{"compound": "N diffusion along the coincidence interface of Ru(0001) with N-terminated TiN(111)", "system": "commensurate 16:13 interface supercell, rotated 13.9°, TiN strained 0.3%/0.3%", "method": "DFT (PBEsol)", "remark": "the same calculation in r2SCAN missed its lab check; an idealized interface", "energy difference between substitutional N and the most stable state of N there [eV]": 0.54}
{"compound": "Na at the coincidence boundary between Cu (111) and Ru (0001)", "system": "interfacial solute density of one atom per 0.72 nm², 13:12 surface cells in coincidence at 16.1°, ruthenium layer strained by -2.7% and -2.7%", "method": "RPBE", "remark": "not checked against measurements; an idealized interface, with no sites tried inside the Ru", "min E_seg vs. substitutional solute in bulk Cu (E_seg < 0: segregation favored) [eV]": -0.22}
{"compound": "pristine Mo(110) slab", "system": "band of the Al-O stretch of O bonded to Al, C and two Mo (mixed with the skeletal bend at O bonded to Al, C and two Mo; skeletal bend at Mo bonded to Al, 10 Mo and O; the higher in wavenumber of 2 such; one mode per cell) at the reacting site after the step AlMe2(OiPr) → AlMe(OiPr)* + Me*, simulation cell of 1.1 nm²", "method": "r²SCAN+rVV10", "remark": "not checked against measurements; the product may have lower forms", "IR intensity per cell with the field normal to the surface [km/mol]": 0.4}
{"compound": "rhombohedral perovskite LaAlO₃", "system": "fluorine interstitial defect", "method": "HSE06 hybrid DFT", "remark": "r2SCAN misplaces the host's 4f levels; a lower state may be missing; the host's gap may be too narrow; this method missed its lab check", "trap level Et − Ev (+1/−1) [eV]": 2.54, "trap depth Ec − Et (+1/−1) [eV]": 2.94}
{"compound": "Si(110) surface with each topmost Si atom bonded to one H atom", "system": "etch step (*Si)(*SiH)2Si(OCH3) + HCl(g) → (*Si)(*SiH)SiCl(OCH3) + *SiH2 (HCl breaking the Si-Si chain bond), in-plane cell area of 1.25 nm²", "method": "r²SCAN+rVV10", "Si–Cl distance of the newly created bond at the product geometry [Å]": 2.11, "Si–H distance of the newly created bond at the product geometry [Å]": 1.50}
{"compound": "clean GaSb(110) surface", "system": "reaction As(CH3)3(g) → As(CH3)2* + CH3* (dissociative adsorption; As(CH3)2 goes to the Sb atom and CH3 to the Ga atom) at two bonded surface atoms (bare Ga and bare Sb), surface supercell of 1.58 nm²", "method": "transition-state theory on RPBE//r²SCAN+rVV10", "remark": "r2SCAN+rVV10 missed its lab check on barriers; a lower path may exist; one fragment hasn't reached its own site", "log rate (base 10, s⁻¹ per free site) with the gas at 1 Torr as the initial state, at 400 °C": -14.7, "log rate (base 10, s⁻¹ per free site) with the gas at 1 Torr as the initial state, at 550 °C": -11.8, "log rate (base 10, s⁻¹ per free site) with the gas at 1 Torr as the initial state, at 700 °C": -9.7}
{"compound": "4H-SiC", "space_group": "P63mc", "system": "B on C's site next to Ge on Si's site, 4H polytype, charge 0, spin 1/2, on the hexagonal site of Si and the quasi-cubic site of C, about C1 symmetry, nucleus: C with 4 Si at 1.89 Å, 6.2 Å from the atom with the most spin", "method": "HSE06 hybrid DFT", "¹³C Fermi contact term a [MHz]": 6.04, "¹³C anisotropic hyperfine parameter b (A∥ = a + 2b) [MHz]": 6.91, "local spin population from Voronoi analysis [electrons]": 0.059, "Ns↑ − Ns↓ in the atom's PAW sphere [electrons]": 0.002, "spin-up minus spin-down p occupation in the atom's PAW sphere [electrons]": 0.038}
{"compound": "amorphous In-Ga-Zn oxide (In:Ga:Zn = 4:1:1)", "system": "O atom (neighbours Zn at 1.90 Å (which has 3 O), In at 2.11 Å (5 O), In at 2.14 Å (6 O), In at 2.46 Å (6 O); 2.28 Å from the defect) at an O vacancy (charge +2; the missing O was bonded to 2 In and 1 Zn; nearest metals In at 2.3 Å, Zn at 2.4 Å, In at 2.6 Å, Zn at 2.9 Å and In at 3.1 Å)", "method": "HSE06 on r²SCAN geometries", "remark": "such values missed their lab check; a learned potential made the glass; the sign means little, as η is near 1", "¹⁷O quadrupole coupling C_Q (eQV_zz/h) [MHz]": -1.91, "electric field gradient asymmetry parameter": 1}
{"compound": "B1 MgO", "system": "mercury incorporated on the magnesium sublattice, charge 0, atom: O with 5 Mg at 1.98 to 2.13 Å and 1 Hg at 2.28 Å, 2.3 Å from the defect", "method": "HSE06 ΔSCF on r²SCAN geometries", "remark": "such values missed their lab check", "O 1s core-level shift relative to the perfect crystal [eV]": -0.24}
{"compound": "amorphous In-Ga oxide (In:Ga = 1:2)", "system": "Ga atom (bonded to 4 O; 3.96 Å from the defect) at an O vacancy (charge +2; the missing O was bonded to 3 Ga; nearest metals Ga at 1.9 Å, Ga at 2.1 Å, Ga at 2.4 Å, Ga at 3.1 Å and In at 3.3 Å)", "method": "r2SCAN meta-GGA", "remark": "such values missed their lab check; a learned potential made the glass", "⁷¹Ga NMR quadrupolar coupling parameter C_Q [MHz]": -15.4, "electric field gradient asymmetry parameter": 0.45}
{"compound": "reaction of [Ru(C₂H₃N₃)(H₂O)₅]²⁺ with C₂H₃N₃ in water to give [Ru(C₂H₃N₃)₂(H₂O)₄]²⁺ and H₂O", "system": "ligand, in any protonation state: 1,2,4-triazole", "method": "r²SCAN-D4/SMD//B3LYP-D4 with 12 explicit outer waters", "remark": "the same calculation in ωB97M-V/SMD missed its lab check; the method's mean absolute error on like measurements is 2.9 log units", "log stability constant (log₁₀ K) at 25 °C": 10.7}
{"compound": "TiSi", "space_group": "Pnma", "system": "neutral titanium monovacancy, element-rich limits at μi = μi(pure element) or where a vacancy formation energy reaches zero, other compounds neglected", "method": "r2SCAN meta-GGA", "remark": "not checked against measurements", "formation energy in the Ti-rich limit [eV]": 3.43, "formation energy in the Si-rich limit [eV]": 1.82}
{"compound": "bilayer of BiTeBr (Te-Bi-Br from the bottom) midway between AbC AcB and AbC BaC stacking", "system": "site letters run upward through the stack, cations lowercase and anions uppercase", "method": "r²SCAN+rVV10", "remark": "not checked against measurements", "ΔE vs. AbC AcB stacking [meV per unit cell]": 16.90, "vdW gap d_vdW (atomic plane to atomic plane) [Å]": 3.318, "potential step ΔV (upper minus lower vacuum) [mV]": -1582.5}
{"compound": "gaseous InMe(iPr)", "system": "name: isopropyl(methyl)indium", "method": "binary-encounter-Bethe (BEB) theory on G0W0 levels//ωB97X-D3(BJ)", "remark": "not checked against measurements", "electron-impact ionisation rate coefficient for Maxwellian electrons at kT = 2 eV [m³/s]": 1.1e-15, "electron-impact ionisation rate coefficient for Maxwellian electrons at kT = 3 eV [m³/s]": 5.9e-15, "electron-impact ionisation rate coefficient for Maxwellian electrons at kT = 5 eV [m³/s]": 3e-14, "electron-impact ionisation rate coefficient for Maxwellian electrons at kT = 10 eV [m³/s]": 1.4e-13}
{"compound": "amorphous In-Zn oxide (In:Zn = 1:3)", "system": "Zn atom (bonded to 4 O at 1.90 to 1.98 Å), defect-free, quenched sample 7", "method": "LAK on r²SCAN geometries", "remark": "such values missed their lab check; a learned potential made the glass", "QCC C_Q for Zn-67 [MHz]": -14.8}
{"compound": "SiO₂(101) (α-cristobalite, 4.9 single silanols/nm²)", "system": "band of the O-C stretch of CH3 bonded to O (2 modes per cell) at the reacting site after the step O-H* + SiPh(OMe)3 → O-SiPh(OMe)2* + MeOH, simulation cell of 1.6 nm²", "method": "r²SCAN+rVV10", "remark": "such values missed their lab check in r2SCAN+rVV10; the product may have lower forms", "position of the band's lowest-lying mode in the harmonic approximation [cm^-1]": 1079, "ω_harm (highest mode of the band) [cm^-1]": 1103, "harmonic frequency ω seen with the IR field perpendicular to the surface plane [cm^-1]": 1103, "ω_harm (E ∥ surface) [cm^-1]": 1087}
{"compound": "F migration toward the Al-terminated (110) face of Al₃Ti from below", "system": "1.4 × 10¹⁴ F atoms/cm², migration from the most favorable site 2.15–5 Å deep to the most favorable one no deeper than 2.15 Å", "method": "rev-vdW-DF2", "remark": "not checked against measurements", "overall ΔE‡ (no ZPE correction) [eV]": 0.02, "ΔZPE‡ [eV]": -0.02, "attempt frequency at 300 °C [s⁻¹]": 4.9e+12}
{"compound": "2H-AlN", "system": "nitrogen monovacancy neighboring calcium incorporated on the aluminum sublattice, spin magnetic moments of 0 and 1 μB in charge states 0 and -1, respectively", "method": "HISS", "offset ΔQ of the potential energy curve minima for charge states 0 and -1 [amu^½ Å]": 1.57, "max. atomic displacement, 0/-1 [Å]": 0.14}
{"compound": "C diffusion along the Σ7 (321)[-111] symmetric tilt grain boundary in fcc Au", "method": "DFT (PBEsol)", "remark": "the same calculation in r2SCAN missed its lab check", "energy difference between substitutional C and the most stable state of C there [eV]": 0.42, "energy of the C interstitial relative to the lowest-energy C configuration there [eV]": 0.00}
{"compound": "gas-phase reaction Si(CH3)3(OCH3) + SiCl(OSiH3)3 → SiCl(CH3)3 + Si(OCH3)(OSiH3)3", "system": "second reactant: a molecular model of a chloride; surface modeled: silica", "method": "PBE0-D3(BJ)//ωB97X-D3(BJ)", "remark": "not checked against measurements", "reaction enthalpy ΔHr (298 K) [kJ mol⁻¹]": -25.1}
{"compound": "interfacial Si dangling bond (O₂Si back-bonds) at the Si(001)/SiO₂ interface, structural model 2", "system": "0.9 Å into the amorphous SiO2 from interface 1, total charge -1, reaction: Si-H → bare Si + H in a nearby bond", "method": "HSE06 hybrid DFT", "remark": "one path at one site in one model; the bonds that change differ from those named; this method missed its lab check", "energy of the final state relative to the neutral passivated site alone and an electron at the conduction edge of Si [eV]": 2.81}
{"compound": "one niobium atom on an unsupported InSe monolayer with one selenium vacancy on the upper side", "system": "adsorption from the upper side, 63 sheet atoms per supercell", "method": "r²SCAN+rVV10", "HOMO energy referenced to vacuum at the atom-bearing face [eV]": -5.30, "lowest unoccupied eigenvalue aligned to the electrostatic vacuum potential on the atom's side [eV]": -4.31}
{"compound": "Si₃H₈(ads) → SiH₃SiHSiH₃(ads) + H(ads) on MoSi₂(112) (tetragonal, Si termination, F precoverage 14.5 nm⁻²)", "system": "A = 1.24 nm²", "method": "r²SCAN+rVV10//rev-vdW-DF2", "remark": "the same calculation in rev-vdW-DF2 missed its lab check on clean surfaces' barriers; the surface itself rearranges; the layer rearranges into a lower form than its reference; the layer has a lower arrangement that the search missed; counts from the reactant's rearranged layer; may include a further rebuilding of the surface", "intrinsic activation energy of the surface step, from the adsorbed reactant [eV]": 1.25}
{"compound": "a-InGaZnO (In:Ga:Zn = 3:1:1)", "system": "Zn atom (bonded to 4 O at 1.91 to 2.06 Å), quenched structure 7, no defects", "method": "r²SCAN with semicore states", "remark": "such values missed their lab check; a learned potential made the glass", "QCC C_Q for Zn-67 [MHz]": -20.0}